{"compound": "asymmetric 52.2° grain boundary (3 -4 0)/(2 -11 10) (Σ75) in CsCl-type RhAl", "method": "r²SCAN", "excess volume per area, ΔV/A [Å]": 0.48, "nearest-neighbor Al-Al distance (shortest) [Å]": 2.55, "d_min(Al-Rh) [Å]": 2.31, "nearest-neighbor Rh-Rh distance (shortest) [Å]": 2.64}
{"compound": "asymmetric 54.0° grain boundary (-2 -11 8)/(-4 -1 2) (Σ63) in CsCl-type NiAl", "method": "r²SCAN", "remark": "may depend on the cell's size", "excess volume per area, ΔV/A [Å]": 0.31, "nearest-neighbor Al-Al distance (shortest) [Å]": 2.51, "d_min(Al-Ni) [Å]": 2.27, "nearest-neighbor Ni-Ni distance (shortest) [Å]": 2.40}
{"compound": "the asymmetric 40.5° grain boundary (5 -14 3)/(-5 -13 6) (Σ23) in bcc Mo", "method": "r²SCAN", "excess volume per area, ΔV/A [Å]": 0.23, "nearest-neighbor Mo-Mo distance (shortest) [Å]": 2.42}
{"compound": "the Al-rich antiphase boundary on (1 1 1) with displacement vector 1/2[1 -1 1] in CsCl-type OsAl", "method": "r²SCAN", "excess volume per area (against the perfect crystal with as many atoms) [Å]": 0.21, "nearest-neighbor Al-Al distance (shortest) [Å]": 2.69, "d_min(Al-Os) [Å]": 2.53, "nearest-neighbor Os-Os distance (shortest) [Å]": 2.54}